Calculated properties

1. amorphous InGaZnO4 of low density (5.24 g/cm³), Ga atom (bonded to 3 O and 1 H; to 4 O without the defect; 1.74 Å from the defect) at an O vacancy holding two H (charge +2; as one H on metal and a hydroxyl; the missing O was bonded to 2 Ga and 2 Zn; nearest metals Ga at 1.8 Å, Ga at 1.9 Å, Zn at 2.6 Å, Zn at 3.4 Å and Zn at 3.6 Å): HSE06 on r²SCAN geometries (remark: such values missed their lab check; a learned potential made the glass; includes a lasting rearrangement of the glass) ⁷¹Ga quadrupolar coupling constant C_Q 24.9 MHz